ZnCu₂Ir (C2/m), (131)-oriented surface | DFT (r2SCAN) | surface energy σ: 1.6 J/m2
NbCu₅Sm₂Ba₄O₁₄ (P4/mbm) | DFT (r2SCAN) | E_f: -2.4 eV atom⁻¹